First-principles data

formula  space group  method  result
Br3CEu2LiN2  #227  DFT-r2SCAN  rms atomic displacement of lithium per Cartesian direction at 298 K 0.190 Å; rms atomic displacement of europium per Cartesian direction at 298 K 0.121 Å; rms atomic displacement of carbon per Cartesian direction at 298 K 0.106 Å; rms atomic displacement of nitrogen per Cartesian direction at 298 K 0.120 Å; rms atomic displacement of bromine per Cartesian direction at 298 K 0.140 Å
half-Heusler ScNiSb  F-43m  DFT-r2SCAN  rms atomic displacement of scandium per Cartesian direction at 298 K 0.071 Å; rms atomic displacement of nickel per Cartesian direction at 298 K 0.073 Å; rms atomic displacement of antimony per Cartesian direction at 298 K 0.065 Å